Simulation summary

| compound | space group | system | theory | remark | result |
|---|---|---|---|---|---|
| lone cadmium atom on a free-standing one-layer h-BN membrane with a 21.8° pentagon/heptagon tilt grain boundary of the N-N bonded type | - | - | rev-vdW-DF2 on r²SCAN+rVV10 geometries | the same calculation in r2SCAN+rVV10 missed its lab check | binding energy (at its deepest site, against the free atom, positive if bound) 0.18 eV; energy relative to the free atom (at the transition state for passing through) 5.22 eV; energy relative to an adatom on the pristine sheet (at its deepest site) -0.05 eV; energy relative to an adatom on the pristine sheet (at the transition state for passing through) 5.35 eV |
| single Co adatom on β-Si3N4(0001) with 6.0 Si-H and 6.0 NH per nm² | - | surface reactions not excluded | DFT (PBEsol) | the same calculation in r2SCAN+rVV10 missed its lab check; it reacts with the surface, and a lower structure may well be missing | binding energy against the free atom (positive if bound) 2.64 eV |
| amorphous GaZnO_x (Ga/Zn = 1/5) | - | O atom (bonded to 4 Zn at 1.93 to 2.10 Å), no defects, quench #3 | r²SCAN with semicore states | such values missed their lab check; a learned potential made the glass | quadrupole coupling C_Q of ¹⁷O -2.28 MHz |
| amorphous InGaZnO4 of low density (5.24 g/cm³) | - | Zn atom (neighbours O at 1.87 and 1.91 Å; nearest metal In at 2.91 Å; 1.84 Å from the defect) at an O vacancy with one H 3.8 Å away (charge 0; as H on metal; the missing O was bonded to 1 In and 2 Zn; the metals nearest to the vacant site are Zn at 1.8 Å, In at 1.9 Å, Zn at 2.1 Å, Zn at 2.5 Å and Zn at 3.2 Å) | HSE06 on r²SCAN geometries | not checked against measurements; a learned potential made the glass; the isotropic part lacks core polarization; this form is never the stable one in HSE06 | isotropic ⁶⁷Zn hyperfine coupling 204 MHz; principal ⁶⁷Zn hyperfine value (smallest in size) 194 MHz; principal ⁶⁷Zn hyperfine value (middle in size) 199 MHz; principal ⁶⁷Zn hyperfine value (largest in size) 220 MHz |
| hydroxylated (101) face of α-cristobalite SiO2 with 4.9 OH nm⁻² present as single silanols | - | band of the Si-O stretch of O bonded to Si and Zr (mixed with the Zr-O stretch of O bonded to Si and Zr; one mode per cell) at the reacting site after the step O-SiMe3* + ZrCl4 → O-ZrCl3* + SiMe3Cl (earlier: SiMe3(NMe2) binds at O-H and loses NMe2 as HNMe2), simulation cell of 1.6 nm² | DFT (PBEsol) | the product may have lower forms | mean length of the stretching bonds 1.633 Å |
| V | Im-3m, cubic | B hopping between interstitial positions | r²SCAN + harmonic transition-state theory | this method missed its lab check on diffusivities; run without spin, though r2SCAN would give the crystal moments | log10 of the diffusivity in m²/s (100 °C) -13.4; log10 of the diffusivity in m²/s (400 °C) -10.1; log10 of the diffusivity in m²/s (800 °C) -8.6; activation energy of diffusion (Arrhenius slope at 400 °C) 0.55 eV; log10 of the diffusion prefactor D0 in m²/s (400 °C) -6.0 |
| amorphous In-Ga-Zn-O (In:Ga:Zn = 1:2:1) | - | O atom (bonded to 1 In, 2 Ga and 1 Zn; 3.56 Å from the defect) at interstitial H (charge +1; as a hydroxyl; nearest metals Ga at 2.3 Å, In at 2.6 Å, Ga at 2.8 Å, Ga at 2.8 Å and Ga at 2.9 Å) | LAK on r²SCAN geometries | such values missed their lab check; a learned potential made the glass | quadrupole coupling C_Q of ¹⁷O 3.03 MHz |
| Ge | Fd-3m, cubic | Mn on Ge's site at the perfect screw dislocation, Burgers vector 1/2⟨110⟩, line along ⟨110⟩, core structure: glide set, reconstructed with a double period, one defect per 16.1 Å of line | dielectric-dependent r²SCAN hybrid on r²SCAN geometries | the same calculation in r2SCAN missed its lab check in Si; an electronic state is unsure | binding energy to the dislocation (positive if they attract, Fermi level 48% of the way up the gap, charge -1 at the core and -2 in the bulk) 1.12 eV |
| ferroelectric Pca2_1 ZrO2(001) film sandwiched between W(110) electrodes under short-circuit conditions | - | 8 cation planes thick, bcc W strained to fit the film, abrupt single-domain model, polarization counted from cubic fluorite, with 1/2 N added for each outermost cation at its top interface, polarized toward the top interface, at the interface that the polarization points away from | r²SCAN+rVV10 | not checked against measurements | areal density of contacts from the film's O to the electrode's W 17.5 per nm²; shortest length of contacts from the film's O to the electrode's W 2.04 Å; mean length of contacts from the film's O to the electrode's W 2.16 Å; areal density of contacts from the film's Zr to the electrode's W 28.8 per nm²; shortest length of contacts from the film's Zr to the electrode's W 2.98 Å; mean length of contacts from the film's Zr to the electrode's W 3.45 Å |
| amorphous In-Ga-Zn-O (In:Ga:Zn = 3:1:2) | - | In atom (bonded to 6 O; 3.48 Å from the defect) at interstitial H (charge +1; as a hydroxyl; nearest metals Zn at 2.5 Å, In at 2.5 Å, In at 2.8 Å, In at 2.9 Å and Ga at 2.9 Å) | HSE06 on r²SCAN geometries | such values missed their lab check, which had only other elements; a learned potential made the glass | quadrupole coupling C_Q of ¹¹⁵In 103 MHz |
| zinc-blende GaP | F-43m, cubic | Mo at the Ga position, net magnetization 2 μB (q = +1), 1 μB (q = 0) | DD-r²SCAN | such values missed their lab check | relaxation energy (charge +1, from the geometry of charge 0) 0.09 eV; Huang Rhys factor (charge +1, from the geometry of charge 0) 3.4; effective phonon energy (charge +1, along the +1/0 configuration coordinate) 23 meV; relaxation energy (charge 0, from the geometry of charge +1) 0.09 eV; Huang Rhys factor (charge 0, from the geometry of charge +1) 3.3; effective phonon energy (charge 0, along the +1/0 configuration coordinate) 23 meV |
| S(O)2(OH)(OOH) + SiH2(OH)(SiH3) → H2SO4 + SiH2(OH)(OSiH3) (in water) | - | undissociated solutes at 1 mol L⁻¹ in pure water, no explicit solvent molecules | ωB97M-V/SMD//B3LYP-D4 | checked against only a few measurements | Gibbs energy of reaction at 25 °C -559.2 kJ/mol; electronic energy of reaction -565.2 kJ/mol |
| reaction SiH3Cl* → SiH2Cl* + H* on Si-terminated CoSi2(111) precovered with 1.8 PF3 per nm² | - | A = 1.12 nm² | harmonic transition-state theory on rev-vdW-DF2 | this method missed its lab check on clean surfaces' barriers; the saddle is mainly another motion than the bond's breaking; DFT didn't follow the whole path | log10 of the forward rate constant in s⁻¹ (200 °C) 7.0; log10 of the forward rate constant in s⁻¹ (300 °C) 8.0; log10 of the forward rate constant in s⁻¹ (400 °C) 8.7; log10 of the backward rate constant in s⁻¹ (300 °C, per site at unit coverages) 1.6 |
| the reaction SiHCl3* → SiHCl2* + Cl* on Ni/Si-terminated NiSi(010) (axes b < a < c) | - | - | optB88-vdW//rev-vdW-DF2 | not checked against measurements | reaction energy (each species adsorbed separately) -0.61 eV |
| Si0.5Ge0.5(100) with Si–Ge dimers carrying OH on the Si and H on the Ge, the Si end alternating from side to side along the row | - | recoil ejection of GeH from the surface, kick along the outward normal to the group GeH as a whole, which has 2 Ge-Ge and 1 Ge-Si bonds to the surface and whose Ge lies 2.09 Å below the highest atom, 1.22 nm² cell at 0 K, one trajectory after a recoil of 8.068 eV, the departing fragment being the kicked atoms with any ligands that hung on them, less any that have broken away | r²SCAN molecular dynamics | - | rise of the departing fragment (at 11.8 fs) 0.53 Å; rise of the departing fragment (at 23.8 fs) 1.02 Å; rise of the departing fragment (at 38.8 fs) 1.52 Å; rise of the departing fragment (at 57.61 fs) 2.02 Å; rise of the departing fragment (at 81.94 fs) 2.52 Å; rise of the departing fragment (at 108.11 fs) 3.01 Å |
| gas-phase silylation Ir(EtCp)(CO)2 + SiH4 → Ir(SiH3)(CO)2 + EtCpH | - | EtCpH: 1-ethylcyclopentadiene | PW6B95-D3(BJ)//ωB97X-D3(BJ) | not checked against measurements | transition-state enthalpy at 298 K (relative to the separated reactants, singlet path, step 1 of 2) 118.2 kJ/mol |